First-principles data

| Compound | Symmetry | System | lab value | Theory | Remark | Result |
|---|---|---|---|---|---|---|
| Fe5Si | Cmmm | - | - | GGA-PBEsol | doubtful: it relaxed to a cell whose proportions differ from the given one's by over 8% | compression modulus 240 GPa |
| NaCl-type cadmium sulfide | - | (110) in-plane biaxial strain of -0.5% | - | LDA | - | lowest zone-center optical phonon frequency (negative if imaginary) 144.1 cm^-1 |
| zirconium trisulfide (ZrS3) | P21/m | - | optical gap = 2.17 eV (monoclinic, single crystal, optical transmission) | HSE06+D3(BJ) | - | theoretical electronic band gap 1.90 eV |
| BeMg4S5 | I-4m2 | - | - | r2SCAN+rVV10 | - | effective mass of electrons 0.46 m0 |